the product complex of the gas-phase ligand exchange Co(acac)2 + SiH(CH3)3 → CoH(acac) + Si(CH3)3(OC(CH3)(CHC(CH3)(O))) (quartet; acac: acetylacetonate) was studied in ωB97X-D3(BJ), where its scissile Co–O bond distance equals 2.08 angstrom, its Mayer bond index of the Co-O bond that the reaction cleaves equals 0.28, its scissile Si–H bond distance equals 4.55 angstrom, its Mayer bond index of the Si-H bond that the reaction cleaves equals 0.00, its Co–H separation for the bond created by the reaction equals 1.60 angstrom and its Co-H MBO (bond formed on reaction) equals 0.96.
the transition state of the gas-phase ligand exchange Co(acac)2 + BCl3 → Co(acac)Cl + BCl2OC(CH3)(CHC(CH3)(O)) (quartet path, step 2 of 2; acac: acetylacetonate) was studied in ωB97X-D3(BJ), where its scissile Co–O bond distance equals 2.03 angstrom, its Mayer bond index of the Co-O bond that the reaction cleaves equals 0.28, its scissile B–Cl bond distance equals 2.81 angstrom, its Mayer bond index of the B-Cl bond that the reaction cleaves equals 0.20, its Co–Cl separation for the bond created by the reaction equals 2.23 angstrom and its Co-Cl MBO (bond formed on reaction) equals 0.74.
the gas-phase reaction CoCp2 + C6H5OH → Co(OC6H5)Cp + CpH (second reactant: a molecular model of a phenolic hydroxyl; surface modeled: an oxidised carbon mask, or a resist) was studied in ωB97X-D3(BJ) (remark: a ground state's spin is unsure), where its distance between the newly bonded Co and O atoms in the first product equals 1.79 angstrom, its MBO(Co–O) for the new bond in the first product equals 0.86 and its Co Hirshfeld charge (first product) equals 0.40 e.